MnCoPd2Ni2 in P2/m, -0.75% uniaxial strain along [010] by HSE06 hybrid DFT → electronic density of states near the Fermi level (within about 0.2 eV) 0.216 states/eV per atom, spin polarization ratio near the Fermi energy -13.65 %, largest atomic spin magnetic moment 4.125 μB
V in No. 223 by OFR2 → electronic density of states near the Fermi level (within about 0.2 eV) 1.244 states/eV per atom
rock-salt CdSe, -1.5% uniaxial strain along [001] by MS2 → electronic density of states near the Fermi level (within about 0.2 eV) 0.216 states/eV per atom, mean Fermi speed 3.449 10⁵ m/s, strain-induced change in total energy 1.645 meV per atom, uniaxial stress (tension positive) -1.576 GPa
1T-Nb2CS2 in No. 164, +2.25% shear strain between [1-100] and [0001] by DFT-LDA → electronic density of states near the Fermi level (within about 0.2 eV) 0.296 states/eV per atom
Ir2CeP2 in No. 139 by DFT (PBEsol) → electronic density of states near the Fermi level (within about 0.2 eV) 1.002 states/eV per atom
PbNiLu in No. 186, at 2 GPa by r2SCAN meta-GGA → electronic density of states near the Fermi level (within about 0.2 eV) 0.671 states/eV per atom
InRu2Ta in No. 225, +4.5% shear strain between [110] and [001] by r2SCAN meta-GGA (remark: doubtful: the average over energy may be far from the value at the Fermi level itself, and can even change the other way) → electronic density of states near the Fermi level (within about 0.2 eV) 0.109 states/eV per atom
Rh8MoTa in No. 65, +2% biaxial strain in the (001) plane, other dimensions held by r2SCAN meta-GGA → electronic density of states near the Fermi level (within about 0.2 eV) 1.090 states/eV per atom, strain-induced change in total energy 20.11 meV per atom, mean in-plane normal stress in the tension-positive convention 10.60 GPa